Simulation summary

crystal, symmetry, functional, ΔH_f [eV atom⁻¹]
La₈FeNi₂, "C2/m, monoclinic", r2SCAN, 0.0
KDyMo₂O₈, "Pbcn, orthorhombic", r2SCAN, -2.6
Cs₂Ni₂PtSe₄, "Fmmm, orthorhombic", r2SCAN+rVV10, -0.8
NaZn₄As₃, "P6₃/mmc, hexagonal", r2SCAN, -0.3
CdCoF₆, "R3̄, rhombohedral", r2SCAN+U, -2.0
Rb6NpO6, R-3, r2SCAN, -2.1
Rh₂CuSi, "P4/mmm, tetragonal", r2SCAN, -0.5
LaScSi, "I4/mmm, tetragonal", r2SCAN, -0.7
Ag2CrV2S6, C2/m, r2SCAN, -0.8
Ti₅SnN, "Immm, orthorhombic", r2SCAN, -0.7
GeV₂Br₆, "C2/m, monoclinic", r2SCAN+U+rVV10, -1.0
SrMg₈Zn₄, "I4/mmm, tetragonal", r2SCAN, -0.1